r2SCAN with HSE06 band edges run on AgSnO(PO4) [C2/c], Cl on O's site, site 4e at 0 0.08 0.25, in equilibrium with the phases into which the crystal would decompose (remark: further charges may be stable) finished: formation energy at the VBM for charge state +1 = 1.30 eV